Computed values

- Mg5SSeTe3 in R3m, -2.4% uniaxial strain along [1-100]: r2SCAN hole conductivity effective mass (directional harmonic mean) 0.538 mₑ, elastic strain energy 2.365 meV per atom, σ (uniaxial, tension positive) -1.024 GPa
- CuAlF₆ in P3̄, #147: r2SCAN (remark: doubtful) largest atomic spin magnetic moment 1.135 μB, ΔE vs. R3̄ order -23.92 meV per atom
- Ga₅Al₂P₄Sb₃ in R3m, #160, +1.2% biaxial strain parallel to (101̄0): r2SCAN elastic strain energy 2.793 meV per atom, average in-plane normal stress (+ tensile, − compressive) 1.659 GPa
- SrSbAsO₆ in P312, #149: SevenNet-l3i5 (machine-learned potential) Hill shear modulus 48.22 GPa, E_VRH 124.1 GPa, c11 223.7 GPa, c12 96.57 GPa, c13 46.75 GPa, c33 113.8 GPa
- YReCo₄ in F4̄3m, #216: r2SCAN calculated bandgap energy 0.00 eV
- KInP2S7 in C2, at 1 GPa: r2SCANh calculated Eg (direct) 3.201 eV
- Li₂CaPH in Cmcm, #63, at the lattice parameters of Li₂SrPH: HSE06 calculated bandgap energy 1.84 eV
- MoOBr₂ in C2/m, #12: SG4 density of states N(E) averaged over approximately EF ± 0.2 eV 0.395 states/eV per atom
- MoAu₅ in P2/m, #10, -1.6% biaxial strain parallel to (001): PBEsol magnetic moment per atom 0.00 μB per atom
- ZnTiF₆ in Fm3̄m, #225: AM05 frequency of the lowest Γ-point optical mode (negative values denote imaginary frequencies) 31.71 1/cm
- Sr₄MgZnSb₄ in Cm, #8, -0.75% biaxial strain parallel to (001): r2SCAN hole conductivity effective mass (directional harmonic mean) 0.302 mₑ, elastic strain energy 0.855 meV per atom, average in-plane normal stress (+ tensile, − compressive) -0.516 GPa
- CoPtAgCu in Pmm2, #25: r2SCAN+rVV10 volume 13.9 Å³/atom
- TlInBiH in P3m1, #156: TASK hole conductivity effective mass (directional harmonic mean) 0.295 mₑ
- Sc₂CoNiZn₂ in Pmna, #53: vdW-DF3-opt2 density of states N(E) averaged over approximately EF ± 0.4 eV 0.808 states/eV per atom
- CoRhNiAg in Cmm2, #35, at the lattice parameters of RuRhNiAg: HSE12s density of states N(E) averaged over approximately EF ± 0.2 eV 0.363 states/eV per atom, DOS spin polarization near EF -36.99 %, largest atomic spin magnetic moment 2.084 μB
- C₁₈H₁₂N₆NiS₄ in P1̄, #2, under 4 GPa: r2SCAN+D3(BJ) distance from C to its farthest first-shell neighbor 1.399 Å, change in cell volume -14.34 %